Calculated properties

| crystal | symmetry | case | theory | result |
|---|---|---|---|---|
| PbSi2Ge3 | C222, No. 21 | - | r²SCAN | energy relative to the C2221 ordering 19.24 meV per atom |
| HfRuRhIn | P-43m | +3% biaxial strain in the (111) plane | HSE06 | theoretical energy band gap 0.00 eV |
| MgRb2IBr3 | Immm, No. 71 | 4.5 GPa | HSE06 | largest I–ligand distance in the first coordination shell 2.699 Å; volumetric change -16.48 % |
| TlYSeTe | P-6m2, No. 187 | - | PBEsol | θ_D from the mean sound velocity 191.1 K |
| Al2Co2IrFeTi2 | P-4m2, No. 115 | - | MS-B86bl | V/N 12.8 Å³/atom |
| C12H4I4Se2S4 | P-1, No. 2 | 8 GPa | ωB97X | theoretical energy band gap 3.70 eV |
| ScSr2O3F | P4/nmm, No. 129 | - | r²SCAN | V/N 15.1 Å³/atom |
| In3GaP2Bi2 | Amm2 | - | LDA | theoretical energy band gap 0.00 eV |